formula	space group	system	theory	remark	result	experiment
Ag2Au7	P-31m, #162	cadmium incorporated on the gold sublattice (Cd_Au) (next to 6 Ag and 6 Au), on 1 of 21 sublattice sites	r2SCAN+SOC	doubtful	near-Fermi-level density of states (DOS, window half-width ≈ 0.4 eV) 0.290 states/eV per atom	-
Al2Ta3W3	Pmm2, #25	-	PET-OMAD-S (machine-learned potential)	-	volume 16.1 A^3/atom	-
SrAgVO4	P21/m	-	DFT-HSE06	-	computed width of the largest electronic gap close to E_F 4.013 eV; computed HOMO-LUMO energy gap ΔE_HL 4.013 eV	-
Br4MoO	I4, #79	neutral bromine vacancy (V_Br), cell size N_atoms = 30	r2SCAN+rVV10	-	average outward breathing displacement of the defect's nearest neighbours 0.393 Å; maximum host-atom displacement 0.430 Å	-
dititanium carbide (Ti2C)	R-3m, #166	-	DFT-r2SCAN	-	cell length a 3.079 Å; lattice constant c 14.46 Å	-
BiGeSe2Y4	P2/m, #10	tin incorporated on the bismuth sublattice (Sn_Bi), on 1 of 4 sublattice sites	DFT-PBEsol	-	near-Fermi-level density of states (DOS, window half-width ≈ 0.4 eV) 0.269 states/eV per atom	-
AsNb5P5Ta	P1, #1	selenium incorporated on the arsenic sublattice (Se_As), on 1 of 4 sublattice sites	DFT-PBEsol	-	substitution energy E_sub -0.25 eV	-
powellite (calcium molybdenum oxide)	-	(001) face, slab thickness = 11.3 Å	WC	-	IP 7.37 eV	-
MnRhSi	Pnma, #62	gold incorporated on the rhodium sublattice (Au_Rh), on 1 of 8 sublattice sites	DFT-r2SCAN	-	substitution energy E_sub 1.79 eV	-
Al5FeRu4	P4/mmm, #123	(110) face, slab thickness = 4.2 Å	DFT-r2SCAN	-	near-Fermi-level density of states (DOS, window half-width ≈ 0.2 eV) 0.906 states/eV per atom; spin polarization near E_F -32.82 %; maximum local spin moment 2.983 μ_B	-
IrLaSn	P-62m, #189	(10-10) face, slab thickness = 19.3 Å	DFT-HSE06	doubtful: it includes the strain energy of another functional's geometry	surface energy per unit area 1.18 J/m²	-
AlCr4	-	(110)-oriented film, ~9 Å thick ({310} of the parent cubic lattice)	DFT (LDA)	-	near-Fermi-level density of states (DOS, window half-width ≈ 0.2 eV) 0.737 states/eV per atom	-
Cu2Hf3Rh	P4/mmm, #123	-	DFT-HSE06	-	near-Fermi-level density of states (DOS, window half-width ≈ 0.2 eV) 0.766 states/eV per atom	-
N3Zr4	I4/mmm, #139	neutral oxygen interstitial (O_i), cell size N_atoms = 35	DFT-HSE06	-	near-Fermi-level density of states (DOS, window half-width ≈ 0.4 eV) 0.347 states/eV per atom	-
BaGaAlTe4	P4/nbm	-	DFT-PBEsol	doubtful	mean high-frequency relative permittivity 8.387; long-wavelength index of refraction (isotropic average) 2.896	-
MnMoNbTa	F-43m, #216	neutral manganese vacancy (V_Mn), relative to the pure elements, supercell of 32 atoms	WC	doubtful: it includes the strain energy of another functional's geometry	defect formation enthalpy ΔH_f 3.14 eV	-
AsSc4Te4	C2/m, #12	(010) face, slab thickness = 6.0 Å	DFT-r2SCAN	-	surface energy per unit area 0.84 J/m²	-
CSn3Zr5	P63/mcm, #193	neutral zirconium vacancy (V_Zr) (8-fold site), relative to the pure elements, supercell of 36 atoms	DFT-HSE06	doubtful: it includes the strain energy of another functional's geometry	defect formation enthalpy ΔH_f 1.99 eV	-
KTlCl₂	#160	rubidium atom occupying a potassium lattice site, 1 of 7 replaced	PET-OMat-S (machine-learned potential)	-	substitution energy E_sub 0.06 eV	-
InGaTe2	P3m1	sheet, 1 layer	HLE17	doubtful	IP 6.57 eV	-
SiSn	Fmmm, #69	(001) face, film thickness: 5.5 Å, termination: H	DFT-HSE06	-	CBM depth below vacuum 3.78 eV	-
Sn4AsTe2S	P2/m	neutral S-on-Te antisite (site 1 of 2), 32-atom cell	DFT-r2SCAN	-	average outward breathing displacement of the defect's nearest neighbours -0.153 Å; maximum host-atom displacement 0.299 Å	-
wurtzite gallium(III) nitride	-	europium incorporated on the gallium sublattice (Eu_Ga), on 1 of 18 sublattice sites	TASK	-	computed width of the largest electronic gap close to E_F 2.247 eV; computed HOMO-LUMO energy gap ΔE_HL 0.432 eV	undoped GaN (wurtzite, P63mc): band gap = 3.39 eV (298 K)
Al2O7V2	C2/c, #15	-	LDA+U	-	magnetic moment 0.18 μB/atom	-